Compound, System, Method, Remark, "Reaction energy per molecule (from the uncoated surface and the gas, negative if favourable) [eV]", Work function of the uncoated surface [eV]
bare Cu(111) substrate, "ordered monolayer of the carboxylic acid C12H22O2 (R-COOH → RCOO* + ½ H2, R = undec-10-enyl), grafting density 4.55 molecules/nm², 1 per simulation cell", r2SCAN+rVV10 on rev-vdW-DF2 geometries, not checked against measurements, -1.63, 4.94